Simulation summary

Within r2SCAN+SOC, Zr₄AlC₂As in P6̄m2 is found to have an electronic density of states near the Fermi level (within about 0.2 eV) of 0.440 states/eV per atom.
HfW₂MoSi₄ in Pm was studied in PBEsol, where its electronic density of states near the Fermi level (within about 0.2 eV) equals 0.448 states/eV per atom, its Hill-averaged shear modulus GH equals 108.7 GPa, its VRH Young's modulus equals 278.9 GPa, its Poisson's ratio (Hill) equals 0.282, its longitudinal sound speed in the polycrystalline material equals 5.786 km s⁻¹ and its vt (polycrystal) equals 3.186 km s⁻¹.
Within SCAN, CsCl-type RhIn (ε_biax = +0.8% in the (110) plane) is found to have an electronic density of states near the Fermi level (within about 0.2 eV) of 0.568 states/eV per atom, an average electron speed at the Fermi level of 4.142 10⁵ m/s, an E(ε) − E(0) of 0.871 meV atom⁻¹ and an average in-plane normal stress (+ tensile, − compressive) of 1.794 GPa.
Within r2SCAN, InGa₃As₂Sb₂ in R3m (in the unit cell of InAl₃As₂Sb₂) is found to have an electronic density of states near the Fermi level (within about 0.2 eV) of 0.024 states/eV per atom.
Ta₂GeSi₃ in C2 was studied in HSE06, where its electronic density of states near the Fermi level (within about 0.2 eV) equals 0.199 states/eV per atom.
tetragonal yttrium dicarbide was studied in MS2, where its electronic density of states near the Fermi level (within about 0.2 eV) equals 0.254 states/eV per atom and its average electron speed at the Fermi level equals 9.337 10⁵ m/s.
Within r2SCAN+SOC, LiPdH in P4/mmm is found to have an electronic density of states near the Fermi level (within about 0.2 eV) of 0.137 states/eV per atom.
HfTiNbN₃ in I4mm (3 GPa) was studied in r2SCAN, where its electronic density of states near the Fermi level (within about 0.2 eV) equals 0.314 states/eV per atom.